Simulation summary

With r2SCAN-D4//PBE0-D3(BJ), we obtain for the gas-phase reaction AuCl(N2) → AuCl + N2 (remark: this method missed its lab check) a bond dissociation enthalpy at 298 K of 137.6 kJ/mol.